First-principles data

TASK predicts that Na2CuCl3 (space group No. 139) has an electron effective mass m* of 0.50 m0.
GGA-PBEsol predicts that CuW3 (space group No. 71) has a V/N of 15 Å³ per atom.